Formula & Space group & System & Theory & Remark & Result \\
\hline
bare (100)-oriented silicon surface with asymmetric dimers in a primitive (2×2) pattern & - & Sn atom (bonded to 4 N) of intact adsorbed Sn(NMe2)4, areal coverage of 0.85 per square nanometer & PBEsol ΔSCF on r2SCAN+rVV10 geometries & not checked against measurements; at best metastable, as a reacted form is lower; less sure, as electrons probably drifted into a level that the hole pulls down & core-level Sn 3d5/2 binding-energy shift (relative to Sn bonded to 4 N in gaseous Sn(NMe2)4) -0.08 eV \\
amorphous InGaZnO$_4$ (bare surface) & - & etch step *ZnCl + HCl(g) → *ZnCl-Cl + H (on 1 O) (HCl splitting its H-Cl bond; once the site has reacted with 1 HCl), at a site with one Zn that starts bonded to O at 1.96, O at 1.97, O at 2.05 and Cl at 2.30 Å, 1.16 nm² cell & r2SCAN+rVV10 & one patch of a glass that a learned potential made; the reference surface relaxed to a lower form & equilibrium length of the product's new Zn-Cl bond 2.23 Å \\
t-ZrO$_2$:B (P42/nmc) with 6.25% B on the cation sublattice and 1.56% charge-compensating V_O on the O sublattice & - & fully relaxed, single Zr$_{30}$B$_2$O$_{63}$ SQS & LDA & not checked against measurements; the tetragonal cell is distorted, and is tetragonal only on average & calculated VBM–CBM gap (counting any defect levels) 3.88 eV \\
C49 HfGe$_2$ & - & crystal structure from r2SCAN, cell edges c, a, b in order of increasing length & LAK + Boltzmann transport with a constant relaxation time & the same calculation in r2SCAN missed its lab check on Hall coefficients for a constant mean free path; so anisotropic that a polycrystal's value can lie far from the mean & ordinary R$_H$ at 295 K (H ∥ a, low-field limit, negative if electron-like) -23.2 ×10⁻¹⁰ m³/C; ordinary Hall effect (OHE) coefficient in a weak b-axis magnetic field at 295 K (negative for electrons) -4.46 ×10⁻¹⁰ m³/C; low-field ordinary R$_H$ (295 K, H ∥ c) -27.0 ×10⁻¹⁰ m³/C; orientationally averaged weak-field ordinary Hall coefficient at 295 K -18.2 ×10⁻¹⁰ m³/C \\
(111) surface of TiN with a full NH overlayer where the next nitrogen layer would lie & - & C atom (in C6H18HfN3; bonded to 3 H and N; one of 6 alike) of the adsorbed product of the step N-H* + Hf(NMe2)4 → N-Hf(NMe2)3* + HNMe2, areal coverage of 1.08 per square nanometer & PBEsol ΔSCF on r2SCAN+rVV10 geometries & its lab check passed, but had no case like this; an idealized termination; the product may have lower forms; the hole is probably overscreened in this small cell & C 1s core-level binding energy (CLBE, Fermi-level reference, aligned to one measured peak) 285.78 eV \\
Co (0001), bare & - & inhibitor layer of ethanol (bound by EtOH → C2H5O* + ½ H2), simulation cell cross-section 1.47 nm² & RPBE//r2SCAN+rVV10 & r2SCAN+rVV10 missed its lab check on layers' densities and losses & differential adsorption reaction energy per molecule, 4.1 → 4.8 molecules/nm² (negative = exothermic) 0.78 eV; differential adsorption reaction energy per molecule, 4.8 → 5.4 molecules/nm² (negative = exothermic) 0.83 eV; differential adsorption reaction energy per molecule, 5.4 → 6.1 molecules/nm² (negative = exothermic) 1.68 eV \\
electron-induced ion-pair dissociation of gaseous Se(CF$_3$)$_2$ into CF$_3$⁺ and Se(CF$_3$)⁻ & - & - & PBE0-D3(BJ)//ωB97X-D3(BJ) & not checked against measurements & thermochemical threshold at 0 K 8.82 eV \\
W & Im$\bar{3}$m & tensile loading in the [211] direction, uniaxial stress state & PBEsol & the same calculation in r2SCAN missed its lab check & ideal strength in tension (first peak of the true stress vs. strain curve) 31.5 GPa \\
Si–O bond cleavage by aqueous HF$_2$⁻ in the low-k organosilicate cluster model Si(CH$_3$)$_2$(OH)-OSi(OH)$_3$ & - & 3 additional explicit water molecules, 1 M etchant, direct pathway without adduct formation & r2SCAN-D4/SMD//B3LYP-D4 & this method missed its lab check; the change with temperature is unreliable; a lower path may exist & log10 of the per-bond transition state theory rate in s⁻¹ at 80 °C in 1 M etchant 0.0 \\
amorphous phase of In-Ga-Zn-O with 1:1:4 cation stoichiometry & - & O vacancy holding two H (charge +1; as two H on metals; the missing O was bonded to 2 In and 2 Zn; nearest metals Zn at 2.0 Å, In at 2.0 Å, Zn at 2.2 Å, In at 2.9 Å and Ga at 3.0 Å) & r²SCAN & not checked against measurements; a learned potential made the glass; the structure isn't a minimum in HSE06; this form is never the stable one in HSE06 & rms width of the whole ESR spectrum from In, Ga and H hyperfine coupling 16.5 mT; rms width of the whole ESR spectrum from In, Ga and H hyperfine coupling with the dominant nucleus omitted 10.1 mT; spin-density participation ratio normalised to a cell of about 160 atoms 0.050 \\
Y2AlGe3 & Pnma & r2SCAN structure, axes b < a < c & PBEsol & - & Sharvin conductance per unit area through the (111) plane 0.282 ×10¹⁵ S/m² \\
O vacancy in the vicinity of the a-InGaZn$_4$O$_7$/a-Al$_2$O$_3$ interface & - & 6.7 Å into the amorphous InGaZn4O7 from interface 2, total charge +2, reaction: H in the O vacancy + H on a nearby anion → the vacancy + H2 & r2SCAN + harmonic transition-state theory & one path at one site in one model; may include a change elsewhere in the stack; only H's modes are counted; no tunnelling; not checked against measurements & forward H/D kinetic isotope effect at 125 °C 3.2; forward H/D kinetic isotope effect at 400 °C 2.1; hydrogen/deuterium rate ratio of the back reaction at 125 °C 2.2; hydrogen/deuterium rate ratio of the back reaction at 400 °C 2.0 \\
zinc-blende InAs & F-43m & interstitial Cr & HSE06 & this charge state isn't settled & shortest Cr–As bond length, q = +1 2.65 Å \\
amorphous Al2O3 on amorphous In3GaZn2O8 & - & In atom (bonded to 5 O at 2.06 to 2.38 Å; 3.8 Å from the defect's centre; 5.0 Å into the amorphous In3GaZn2O8 from the interface) at an O vacancy with added 2 H (charge +4; 2.0 Å into the amorphous In3GaZn2O8 from the interface) in a stack & PBEsol ΔSCF on HSE06 geometries & atoms' shifts narrowly missed their lab check; one small model of the interface; includes a wider rearrangement of the stack; the passivant doesn't stay bonded at the defect; a final state kept from drawing electrons into an empty level & ΔBE(In 3d) vs. the interior mean of defect-free amorphous In$_3$GaZn$_2$O$_8$ 1.13 eV; In 3d binding energy shift due to initial-state effects, relative to the line averaged over the interior of the amorphous In$_3$GaZn$_2$O$_8$ before the defect is introduced 1.18 eV; In 3d CLS, screening part (ref. mean line inside defect-free a-In$_3$GaZn$_2$O$_8$) -0.05 eV \\
a-Ta$_2$O$_5$ (4.7 OH/nm²) & - & reaction O-[C4H12NSi]* + HfCl4 → O-HfCl3* + [C4H12NSi]Cl at a full inhibitor layer of bis(dimethylamino)dimethylsilane (bound by SiMe2(NMe2)2 + H* → SiC4H12N* + C2H7N; 3.1 per nm²), simulation cell cross-section 1.27 nm² & rev-vdW-DF2//r2SCAN+rVV10 & not checked against measurements; one patch of a glass that a learned potential made; the slab has a lower form & E$_{TS}$ − E(separated reactants) 1.51 eV; reaction barrier from the adsorbed state 1.91 eV; reaction energy from the separated reactants to the adsorbed products 0.24 eV; net reaction energy with reactants and products at infinite separation 0.02 eV \\
neutral Li atom interacting with a neutral Ir atom in vacuum & - & different orbitals for different spins, lowest state found & scalar-relativistic r2SCAN & - & net number of unpaired electrons at 0.125 Å 0.00; net number of unpaired electrons at 0.15 Å 0.00; net number of unpaired electrons at 0.2 Å 0.00; net number of unpaired electrons at 0.25 Å 0.00; net number of unpaired electrons at 0.3 Å 0.00; net number of unpaired electrons at 0.35 Å 0.00 \\